YScGa (P4/nmm), on the lattice of YScSn by DFT-PBEsol => c-axis resistivity scaling figure of merit (ρ0λ) 26.39 10⁻¹⁶ Ω m²
LaCu (P63/mmc), on the lattice of LaIr by DFT (r2SCAN) => c-axis resistivity scaling figure of merit (ρ0λ) 14.40 10⁻¹⁶ Ω m²
TiWGeSi3 (P4mm) by DFT (r2SCAN) => c-axis resistivity scaling figure of merit (ρ0λ) 20.69 10⁻¹⁶ Ω m²
CaCuGaAl2 (I4mm) by DFT (r2SCAN) => c-axis resistivity scaling figure of merit (ρ0λ) 12.37 10⁻¹⁶ Ω m²